Experimentally, Ga2Te3 (sphalerite, F-43m) has a band gap of 1.35 eV (298 K). GGA-PBEsol gives Ga2Te3 (P21/m) a calculated Eg of 0.00 eV.